Computed values

Calculations on As_Si–Mg_Si in 4H-SiC (4H polytype, charge +1, spin 1, on the hexagonal site of Si and the quasi-cubic site of Si, about Cs symmetry, nucleus: C with 4 Si at 1.88 to 1.89 Å, 2.88 Å from the atom with the most spin, mean of 2 alike) with PBEsol on HSE06 geometries yield an isotropic ¹³C hyperfine coupling constant of 5.09 MHz, a dipolar ¹³C hyperfine coupling constant T (A∥ = a_iso + 2T) of 3.12 MHz and a Voronoi atomic spin population ρ of 0.060 electrons.